compound & space group & system & functional & remark & result \\
\hline
Ni(CO)₄(ads) on (Ni,Si)-terminated NiSi(111) with Cl preadsorbed at 5.2 nm⁻² & - & 1.16 nm² cell & rev-vdW-DF2 & an adsorbed state may be short-lived & net Bader charge of the adsorbate -0.02 e; ΔΦ_ads -0.01 eV; highest unscaled harmonic adsorbate frequency ω_max 2099 cm⁻¹ \\
zinc oxide ZnO & - & P_O, net spin 0 μB at charge +5 and 1 μB at charge +4, in a metastable form at charge +5 & r²SCAN & it has rearranged away from the named sites; the same atoms are lower as another defect; one charge is never the lowest (negative U); an unsure charge correction; this method missed its lab check & (+5/+4) transition level above the valence band 0.23 eV; (+5/+4) transition level below the conduction band 1.03 eV \\
pristine copper (111) substrate & - & Cl atom (in Cl4W; bonded to W, and to 2 Cu of the surface) of the adsorbed product of the step WCl5 → WCl4* + Cl*, coverage 1.14 per nm² & r²SCAN ΔSCF on r²SCAN+rVV10 geometries & its lab check passed, but had no case like this; may be in another magnetic state; the product may have lower forms & Cl 2p3/2 core-level binding energy relative to EF (calibrated against one experimental peak) 198.21 eV \\
metathesis reaction SiCl₂(CH₂CH₃)₂ + Zn(C₂H₅)₂ → SiCl(CH₂CH₃)₃ + Zn(C₂H₅)Cl in the gas phase & - & - & transition-state theory with Eckart tunneling on ωB97M-V//ωB97X-D3(BJ) & not checked against measurements & log10 k_HPL at 100 °C (k in cm³/molecule/s) -32.2; log10 k_HPL at 200 °C (k in cm³/molecule/s) -28.8; log10 k_HPL at 300 °C (k in cm³/molecule/s) -26.6; log10 k_HPL at 400 °C (k in cm³/molecule/s) -25.0 \\
Al₂O₃ film on the As-terminated In₀.₅Ga₀.₅As(001) substrate & - & Al atom (bonded to 1 F at 1.78 Å and 4 O at 1.79 to 2.04 Å; bonded to the added F; 2.8 Å into the amorphous Al2O3 from the interface) at a regular As-As bond with added F (charge -1; 0.2 Å into the In0.5Ga0.5As from the interface) in a stack & PBEsol ΔSCF on HSE06 geometries & atoms' shifts narrowly missed their lab check; one small model of the interface; the alloy is an ordered stand-in; the passivant doesn't stay bonded at the defect; the frozen core made Al's shifts 12% off in test molecules & ΔBE(Al 2p) vs. the interior mean of defect-free amorphous Al₂O₃ -0.03 eV; Al 2p core-level shift in the initial-state approximation, relative to the average for atoms inside the amorphous Al₂O₃ in the absence of the defect -0.03 eV; core-hole screening part of the aluminum 2p XPS peak shift from the mean position inside the defect-free amorphous Al₂O₃ layer 0.00 eV \\
cubic diamond (C) & - & Mg_C-Si_C pair, charge -1, spin 1/2, about Cs symmetry & DD-PBE0 on HSE06 geometries & - & total spin population on the C atoms 0.96 electrons; total spin population on the Mg atoms 0.03 electrons; total spin population on the Si atoms 0.02 electrons \\
second reaction intermediate (IM2) in the aqueous-phase Al–P scission of the AlP model cluster Al(OH)₂(H₂O)-PH₂ by H₃PO₄ & - & 3 further explicit waters, etchant at 1 mol/L, a path on which the metal first binds the new group; at this point: with the bond whole and a new group other than water on the metal & B3LYP-D4/C-PCM & - & r(Al–P_leaving) 2.377 Å \\
aqueous cleavage of the Si-O bond of Si(OH)3-OAs(OH)2 (a cluster model of arsenic-doped oxide) by HF2⁻ with NH4⁺ & - & 3 further explicit waters, etchant at 1 mol/L, its parts already together, associative path & PBE0-D3(BJ)/SMD//B3LYP-D4 & this method missed its lab check & reactant-complex free energy at 25 °C, referenced to the free reactants 7.3 kJ mol⁻¹; ΔG_TS1 relative to the sum of the isolated reactants (Si–F bond making, T = 25 °C) 42.3 kJ mol⁻¹; G_rel of the 1st intermediate (adduct, T = 25 °C, referenced to separated reactants) 23.9 kJ mol⁻¹; ΔG of TS2 vs. separated reactants (H transfer, 25 °C) 36.7 kJ mol⁻¹; G(INT2, adduct) − G(separated reactants) at 25 °C 38.3 kJ mol⁻¹; Gibbs free energy change from the separated reactants to the product complex at 25 °C -7.3 kJ mol⁻¹ \\
W2C & P-31m & Mn on C's site, the lowest of the inequivalent sites, rich limits set by the pure elements or spontaneous vacancies, ignoring other compounds & r²SCAN & not checked against measurements & solution energy of Mn under W-rich conditions, relative to bulk Mn 3.82 eV; solution energy of Mn under C-rich conditions, relative to bulk Mn 3.90 eV \\
metathesis reaction SiCl₃CH₃ + Al(CH₃)₃ → SiCl₂(CH₃)₂ + Al(CH₃)₂Cl in the gas phase & - & - & transition-state theory with Eckart tunneling on PW6B95-D3(BJ)//ωB97X-D3(BJ) & not checked against measurements & log10 k_HPL at 100 °C (k in cm³/molecule/s) -26.0; log10 k_HPL at 200 °C (k in cm³/molecule/s) -23.8; log10 k_HPL at 300 °C (k in cm³/molecule/s) -22.3; log10 k_HPL at 400 °C (k in cm³/molecule/s) -21.2 \\
ordered Hf₀.₅Zr₀.₅O₂ & P2₁ & Pt_Hf, an ordered alloy & HSE06 & a charge may not be stable & emission FWHM at 300 K for hole capture in charge state -1 0.77 eV \\
beta-Ga₂O₃ & C2/m & Al_Ga-Mg_Ga pair, charge 0, spin 1/2, on the Ga site with 6 O at a mean 2.00 Å and the Ga site with 6 O at a mean 2.00 Å, about C1 symmetry, nucleus: O with 1 Ga at 1.93 Å, 1 Al at 2.00 Å and 1 Mg at 2.17 Å, with the most spin & DD-PBE0 on HSE06 geometries & - & Fermi contact hyperfine coupling a_iso of ¹⁷O -53.9 MHz; electron–nuclear dipolar coupling constant T for ¹⁷O (A∥ = A_iso + 2T) -129 MHz; ¹⁷O quadrupole coupling constant -14.1 MHz; local spin population from Voronoi analysis 0.869 electrons \\
single zirconium atom on the (0001) face of magnesium & - & - & r²SCAN+rVV10 & this method missed its lab check on barriers & minimum activation energy for surface diffusion by hopping 0.088 eV \\
pristine iridium (111) substrate & - & C atom (bonded to H, 2 C and Ru; C-C 1.42 to 1.44 Å, C-Ru 2.24 Å; one of 5 alike) of intact adsorbed RuCp2, coverage 0.98 per nm² & r²SCAN ΔSCF on r²SCAN+rVV10 geometries & not checked against measurements; partly dissociated, with a bond stretched by over 18%; at best metastable, as a reacted form is lower & initial-state part of the C 1s shift (relative to C bonded to H, 2 C and Ru in gaseous RuCp2, after adding the adsorbate-free surface's work function) 2.19 eV \\
F-for-NH₂ exchanged GaN(10-10) at 1.0 per nm², with one NH₂ on each top Ga and one H on each top N before the exchange & - & 0.99 nm² cell & HSE06//r²SCAN+rVV10 & - & vacuum level offset between the modified and unmodified surfaces (modified minus unmodified), referenced to the bulk-like region of the slab 0.31 eV \\
ruthenium silicide RuSi & Pm-3m & under a constant hydrostatic tension of 2 GPa, in tension along [100], other stresses relaxed, stress and strain counted from the hydrostatic state & r²SCAN & past the first instability in r2SCAN & lowest normal-mode frequency of a small supercell at tensile strain ε = 8.8% (centre-of-mass translations omitted, negative for an unstable mode) -1.18 THz \\